Within r²SCAN+rVV10, the reaction Si-H* + SiMe3(NHSiMe3) → Si-SiMe3* + SiMe3(NH2) (ligand exchange on a hydrogen-ended surface) on Si(100)-(2×1) with a monolayer of hydrogen (one H on every dimerized Si) (periodic cell with a 1.18 nm² cross section) is found to have a ΔE_ZPE for the forward barrier from the adsorbed state of 0.09 eV, a ZPE(TS) − ZPE(separated reactants) of 0.09 eV, a ZPE correction to E_ads (before reaction) of 0.00 eV and a ZPE contribution to ΔE_rxn (separated products relative to separated reactants) of 0.07 eV.

Within r²SCAN+rVV10, the reaction SiHCl3(g) → SiHCl2* + Cl* (dissociative adsorption) at two bonded surface atoms (bare Ge and bare Ge) on otherwise H-terminated Si(110) (1.25 nm² slab cell) is found to have a zero-point correction to E_a from the adsorbed state of -0.01 eV, a ZPE correction to the apparent activation barrier, measured from the separated reactants of 0.00 eV, a ΔZPE_ads before reaction of 0.01 eV and a ZPE correction to the reaction energy, separated reactants → product of 0.03 eV.

Within r²SCAN+rVV10, the reaction N-H* + Si2Cl6 → N-Si(SiCl3)Cl2* + HCl (first ligand exchange; SiCl3 = trichlorosilyl) on (101) surface of α-cristobalite SiO2 with a surface NH2 density of 4.9 nm⁻² (1.63 nm² slab cell) (remark: the surface is metastable, as it has a lower form) is found to have a zero-point correction to E_a from the adsorbed state of -0.11 eV, a ZPE correction to the apparent activation barrier, measured from the separated reactants of -0.03 eV, a ΔZPE_ads before reaction of 0.08 eV and a ZPE(separated products) − ZPE(separated reactants) of -0.13 eV.

Within r²SCAN+rVV10, the reaction Ti(NMe2)3* → Ti(NMe2)2* + NMe2* (further dissociation; following Ti(NMe2)4 → Ti(NMe2)3* + NMe2*; the grafted Ti is bonded to three Ir of the surface) on pristine Ir(111) surface (1.02 nm² slab cell) is found to have a zero-point vibrational energy correction to the barrier height of -0.05 eV and a ZPE correction to the reaction energy of -0.05 eV.

The ligand transfer F* + Si(CH3)4 → CH3* + SiF(CH3)3, which hands CH3 to a top Ca atom (originally bonded to 7 F) on CaF2(111) (1.52 nm² cell) was studied in r²SCAN+rVV10, where its zero-point vibrational energy correction to the barrier from the adsorbed state equals -0.05 eV, its zero-point vibrational energy correction to the TS energy, with separated reactants as the zero of energy equals -0.05 eV, its zero-point energy correction to the pre-reaction adsorption energy equals 0.01 eV and its ZPVE correction to ΔE_rxn (separated products relative to separated reactants) equals -0.08 eV.

Within r²SCAN+rVV10, the reaction N-H* + MoO2Cl2 → N-MoO2Cl* + HCl (first ligand exchange) on GaN(10-10) with Ga-NH2 and N-H surface groups, one on each top Ga and N atom (0.99 nm² slab cell) is found to have a zero-point correction to E_a from the adsorbed state of -0.05 eV, a ZPE correction to the apparent activation barrier, measured from the separated reactants of -0.05 eV, a ΔZPE_ads before reaction of 0.00 eV and a ZPE(separated products) − ZPE(separated reactants) of -0.14 eV.

Within r²SCAN+rVV10, the etch step (*N)3Si(NH2) + H2O(g) → (*N)3Si(OH) + NH3(g) (H2O replacing NH2) on a-Si3N4 (NH2 areal density = 4.3 nm⁻², NH areal density = 4.3 nm⁻²) (initial d(Si-N) = 1.72, 1.75, 1.77, 1.77 Å at the reacting Si, 1.72 Å bond broken, cell area 1.16 nm²) (remark: one patch of a glass that a learned potential made; one site of one small amorphous model; the surface is metastable, as it has a lower form) is found to have a ZPE(TS) − ZPE(adsorbed reactant) of -0.01 eV, a change in zero-point energy from the separated reactants to the transition state of 0.09 eV and a ZPE correction to E_ads (before reaction) of 0.11 eV.

The reaction Cl* + H* → HCl(g) (recombinative desorption) with one atom from each of two neighbouring top atoms that aren't dimerised (GeH-Cl and GeH-H) on otherwise H-covered Ge(001)-2×1 under +1.5% in-plane strain (2.64 nm² slab cell) was studied in r²SCAN+rVV10, where its zero-point vibrational energy correction to the barrier height equals -0.12 eV and its difference in zero-point energy between the separated products and the reactant state (products minus reactant) equals -0.05 eV.

The reaction MoO2Cl2 → MoO2Cl* + Cl* (dissociative adsorption) on adsorbate-free anatase TiO2(101) (1.16 nm² slab cell) was studied in r²SCAN+rVV10, where its zero-point correction to E_a from the adsorbed state equals 0.00 eV, its ZPE correction to the apparent activation barrier, measured from the separated reactants equals 0.01 eV, its ΔZPE_ads before reaction equals 0.01 eV and its ZPE correction to the reaction energy, separated reactants → product equals 0.03 eV.

Within r²SCAN+rVV10, the reaction PH3(g) → PH2* + H* (dissociative adsorption; PH2 goes to the Ga atom and H to the As atom) at two bonded surface atoms (bare Ga and bare As) on clean GaAs(110) (1.35 nm² cell) is found to have a zero-point correction to E_a from the adsorbed state of -0.11 eV, a ZPE correction to the apparent activation barrier, measured from the separated reactants of -0.04 eV, a ΔZPE_ads before reaction of 0.08 eV and a ZPE correction to the reaction energy, separated reactants → product of 0.03 eV.

The reaction SiH2Cl2(g) → SiHCl2* + H* (dissociative adsorption) at the two atoms of one dimer (bare Si and bare Si) on clean Si(001)-(2×1) with one P substituted at the closest like top-layer site that is not bonded to the reaction site (2.36 nm² slab cell) was studied in r²SCAN+rVV10, where its zero-point correction to E_a from the adsorbed state equals -0.02 eV, its ZPE correction to the apparent activation barrier, measured from the separated reactants equals -0.01 eV, its ΔZPE_ads before reaction equals 0.01 eV and its ZPE correction to the reaction energy, separated reactants → product equals 0.02 eV.

The etch step *ZrF + HF(g) → *ZrF-F + H (on 1 O) (HF splitting its H-F bond; once the site has reacted with 1 HF) on uncovered monoclinic ZrO2 (-111) (lateral cell area of 1.33 nm²) was studied in r²SCAN+rVV10 (remark: the saddle covers only a later part of the step), where its vibrational zero-point correction to ΔE‡, relative to the first structure on the path equals -0.01 eV and its zero-point vibrational energy correction to the TS energy, with separated reactants as the zero of energy equals 0.11 eV.

The etch step *NbO + *Cl → NbOCl(g) (the Nb is an adatom, and takes Cl from the terrace) on Nb(110) with 0.8 Cl/nm² on the terrace (lateral cell area of 1.23 nm²) was studied in r²SCAN+rVV10 (remark: the saddle may be that of another motion), where its ΔE_ZPE for the activation barrier equals -0.01 eV.

Within r²SCAN+rVV10, the ligand transfer O* + Hhfac → O-H* + hfac*, which hands hfac to a top Al atom (originally bonded to 3 O) on clean (0001) facet of α-Al2O3 (lateral cell area of 1.37 nm²) (remark: the saddle covers only a later part of the step; the saddle may be that of another motion) is found to have a vibrational zero-point correction to ΔE‡, relative to the first structure on the path of -0.01 eV and a zero-point vibrational energy correction to the TS energy, with separated reactants as the zero of energy of -0.01 eV.

The etch step *HfF5 + *O + HF(g) + HF(g) → *HfF5-F + *O-H + HF(g) (HF splitting its H-F bond over HfF5 and O, with a second HF as the proton's relay) on a-HfO2 with 6.7 F/nm² (at a site where one Hf atom starts bonded to F at 1.89, F at 2.06, F at 2.09, F at 2.15, F at 2.16, O at 1.96 Å, 1.19 nm² cell) was studied in r²SCAN+rVV10 (remark: one patch of a glass that a learned potential made; one site of one small amorphous model; the surface is metastable, as it has a lower form), where its zero-point vibrational energy correction to the barrier from the adsorbed state equals -0.06 eV, its zero-point vibrational energy correction to the TS energy, with separated reactants as the zero of energy equals 0.12 eV, its zero-point correction to the joint adsorption energy of both molecules before they react equals 0.17 eV and its ZPVE correction to ΔE_rxn (separated products relative to separated reactants) equals 0.08 eV.

Within r²SCAN+rVV10, the reaction H2O(g) → OH* + H* (dissociative adsorption; OH goes to the Si atom and H to the C atom) at an atom of a step's edge and a top atom bonded to it (bare C and bare Si) on otherwise hydrogen-covered (0001) face of 4H-SiC with bilayer steps (2.62 nm² slab cell) is found to have a zero-point correction to E_a from the adsorbed state of -0.11 eV, a ZPE correction to the apparent activation barrier, measured from the separated reactants of 0.02 eV, a ΔZPE_ads before reaction of 0.13 eV and a ZPE correction to the reaction energy, separated reactants → product of 0.11 eV.

Within r²SCAN+rVV10, the reaction SiH3CH3(g) → SiH2CH3* + H* (dissociative adsorption) at the two atoms of one dimer (bare Si and bare Si) on clean (2×1)-reconstructed Si0.25Ge0.75(001) under −3.0% epitaxial strain, matched to Si (2.36 nm² slab cell) (remark: one random arrangement of the alloy) is found to have a zero-point correction to E_a from the adsorbed state of -0.02 eV, a ZPE correction to the apparent activation barrier, measured from the separated reactants of 0.00 eV, a ΔZPE_ads before reaction of 0.02 eV and a ZPE correction to the reaction energy, separated reactants → product of 0.04 eV.

Within r²SCAN+rVV10, the reaction MoCl4* → MoCl3* + Cl* (further dissociation; following MoCl5 → MoCl4* + Cl*; the grafted Mo is bonded to four Mo of the surface) on pristine Mo(110) surface (1.12 nm² slab cell) is found to have a zero-point vibrational energy correction to the barrier height of -0.01 eV.

The reaction H* + H* → H2(g) (recombinative desorption) at the two atoms of one dimer (Ge-H and Sn-H) on otherwise Cl-covered Ge(001)-2×1 (2.56 nm² cell) was studied in r²SCAN+rVV10 (remark: the surface rearranged as it relaxed), where its zero-point vibrational energy correction to the barrier height equals -0.08 eV and its difference in zero-point energy between the separated products and the reactant state (products minus reactant) equals -0.11 eV.

Within r²SCAN+rVV10, the reaction Ga(CH3)3(g) → Ga(CH3)2* + CH3* (dissociative adsorption; Ga(CH3)2 goes to the N atom and CH3 to the In atom) at two bonded surface atoms (bare In and bare N) on clean InN(10-10) surface (1.61 nm² slab cell) is found to have a zero-point correction to E_a from the adsorbed state of -0.03 eV, a ZPE correction to the apparent activation barrier, measured from the separated reactants of 0.02 eV, a ΔZPE_ads before reaction of 0.04 eV and a ZPE correction to the reaction energy, separated reactants → product of 0.06 eV.

Within r²SCAN+rVV10, the reaction Me* → CH2* + H* (ligand's decomposition on a metal; following CH4 → Me* + H) on pristine Ru(0001) surface (1.01 nm² slab cell) is found to have a zero-point vibrational energy correction to the barrier height of -0.13 eV and a ZPE correction to the reaction energy of -0.14 eV.

The ligand transfer F* + GeCl4 → Cl* + GeFCl3, which hands Cl to a top Zn atom (originally bonded to 4 F and 1 O) on fluorinated hexagonal wurtzite (P6_3mc) ZnO(10-10) with 11.9 F/nm² (lateral cell area of 1.34 nm²) was studied in r²SCAN+rVV10 (remark: the surface is metastable, as it has a lower form), where its zero-point vibrational energy correction to the barrier from the adsorbed state equals 0.00 eV, its zero-point vibrational energy correction to the TS energy, with separated reactants as the zero of energy equals 0.01 eV, its zero-point energy correction to the pre-reaction adsorption energy equals 0.02 eV and its ZPVE correction to ΔE_rxn (separated products relative to separated reactants) equals 0.00 eV.

The reaction Si2H6(g) → Si2H5* + H* (dissociative adsorption) at the two atoms of one dimer (bare Ge and bare Ge) on clean (2×1)-reconstructed Ge0.875Sn0.125(001) under −1.9% epitaxial strain, matched to Ge (2.56 nm² slab cell) was studied in r²SCAN+rVV10 (remark: one random arrangement of the alloy), where its zero-point correction to E_a from the adsorbed state equals -0.04 eV, its ZPE correction to the apparent activation barrier, measured from the separated reactants equals -0.03 eV, its ΔZPE_ads before reaction equals 0.02 eV and its ZPE correction to the reaction energy, separated reactants → product equals 0.01 eV.